DFT results

Q: What does r2SCAN+rVV10 give for C9H21AuBr5P (Cc)?
A: The E_f is -0.21 eV per atom.

Task: estimate the r2SCAN meta-GGA result for La4AuGa12 (Im-3m).
Answer: E_f -0.60 eV per atom

Task: estimate the r2SCAN+rVV10 result for KCrP2Se7 (C2).
Answer: E_f -0.51 eV per atom

Q: What does r2SCAN+rVV10 give for Cs2Sc2UTe6 (C2/m)?
A: The E_f is -1.36 eV per atom.

Task: estimate the r2SCAN meta-GGA result for BiGaRh2S6 (P21/m, #11).
Answer: E_f -0.62 eV per atom

Q: What does r2SCAN+U give for K2TlUBr8 (P2/m, #10)?
A: The E_f is -1.48 eV per atom.

Q: What does r2SCAN+rVV10 give for Li2TlBiCl6 (R-3, #148)?
A: The E_f is -1.56 eV per atom.

Task: estimate the r2SCAN+rVV10 result for C14H40N12O12Pt2 (P-1, #2).
Answer: E_f -0.30 eV per atom

Task: estimate the r2SCAN meta-GGA result for YHfCu2 (P4/mmm).
Answer: E_f -0.15 eV per atom

Task: estimate the r2SCAN+rVV10 result for Na3ThBr7 (Cm, #8).
Answer: E_f -1.82 eV per atom

Q: What does r2SCAN+U give for SnVF4 (C2/c)?
A: The E_f is -2.63 eV per atom.

Q: What does r2SCAN meta-GGA give for Li3AgS2 (Ibam)?
A: The E_f is -1.16 eV per atom.